DFT results

formula  space group  system  theory  remark  result  experiment
Ru2Co2Ni  P2/m  -  HSEsol  doubtful: the cell isn't fully relaxed  volume per atom 12.3 Å³/atom  -
Zr2Si  P-62m  -  r²SCAN  -  crystallographic density Dx 5.875 g/cm^3; average nearest-neighbour interatomic distance 2.787 Å; lattice parameter along the a axis 7.380 Å; cell parameter along the c axis 3.785 Å; average first-shell bond length around the Zr site 2.990 Å  Zr2Si (C16, I4/mcm): density 6 g/cm³
Na4ZnAs2  R-3m  -  PET-MAD-S 1.6 (machine-learned potential)  -  min. optical phonon freq. at Γ (imag. as negative) 34.00 cm^-1  -
SrK2O2  C2/m  -  HSE06+D3(BJ)  -  calculated Eg 1.36 eV  -
RbYS2  P-3m1  -  GGA-PBEsol  -  min. optical phonon freq. at Γ (imag. as negative) 61.04 cm^-1; average lattice thermal conductivity at room temperature 3.959 W/mK; phonon thermal conductivity κph in the plane normal to c at room temperature 4.710 W/mK; c-axis lattice thermal conductivity at room temperature 2.456 W/mK; average lattice thermal conductivity of the isotopically pure crystal at room temperature 3.993 W/mK  -
Nb3C2  P-3m1  -  LDA  -  volume per atom 12.5 Å³/atom  -
InAl2GaAs2Sb2  Pm  -  GW (G0W0@r2SCAN)  -  calculated Eg 0.87 eV  -
Ba2SiSe5  Cm  -  SevenNet-l3i5 (machine-learned potential)  -  min. optical phonon freq. at Γ (imag. as negative) 36.29 cm^-1  -
SrCa3O4  Pm-3m  +2% equibiaxial strain in (001)  HSE  -  calculated Eg 4.87 eV  -
Cu3BiSe4  C2/m  -  HSE  -  enthalpy of formation -0.16 eV/atom  -
Rb2TlCO3F  P21/m  -  SevenNet-0 (machine-learned potential)  -  volume per atom 20.3 Å³/atom  -
Nb6IrNi  Pm-3  -  GGA-PBEsol  without LO-TO splitting  highest phonon wavenumber at q = 0 (without LO–TO splitting) 288 cm^-1  -
Ir2GaAl  P4/mmm  -  GGA-PBEsol  -  electronic density of states near the Fermi level (within about 0.2 eV) 0.392 states/eV per atom; avg. Fermi velocity vF 3.472 10⁵ m/s; polycrystalline shear modulus in the Voigt-Reuss-Hill approximation 67.23 GPa; Hill-averaged Young's modulus 184.9 GPa; elastic modulus C11 291.0 GPa; elastic modulus C12 225.8 GPa  -
ScInN2  I41/amd  +1.5% equibiaxial strain in (001)  GGA-PBEsol  -  volume per atom 12.1 Å³/atom  -
Pd3Al2  I4/mmm  -  HSE  -  electronic density of states near the Fermi level (within about 0.2 eV) 0.264 states/eV per atom  -
Al3PAs2  P63mc  -3% [1-100] uniaxial strain  r²SCAN  without LO-TO splitting  highest phonon wavenumber at q = 0 (without LO–TO splitting) 464 cm^-1  -
V3Nb5  P4/mmm  on the lattice of V3Mo5  HSE  -  electronic density of states near the Fermi level (within about 0.2 eV) 1.149 states/eV per atom  -
Al4La  I4/mmm  -  vdW-DF-C09  -  electronic density of states near the Fermi level (within about 0.2 eV) 0.540 states/eV per atom  -
Zr3Pd4Bi4  I-42m  -  GGA-PBEsol  -  electron effective mass 0.25 mₑ  -
MgCd3S3Se  Pm  -  MS1  -  calculated Eg 1.74 eV  -
HfZr2TiO8  P-42m  -1% biaxial strain in the (100) plane  PET-OMat-S (machine-learned potential)  -  E(ε) − E(0) 2.761 meV/atom; average in-plane stress (tensile positive) -4.096 GPa  -
GaAl7N4P4  R3m  -  HSE12s+SOC  -  calculated Eg 0.28 eV  -
Y3ScC2Se2  P3m1  -  LDA  -  electronic density of states near the Fermi level (within about 0.2 eV) 0.075 states/eV per atom  -
Pt2NiAl3  R3m  -0.5% equibiaxial strain in (11-20)  PBEsol+DMFT  -  maximum long-time d-shell magnetic moment in the paramagnetic phase 0.144 μ_B; maximum instantaneous local moment of a d shell 1.032 μ_B; quasiparticle mass renormalization 1.296  -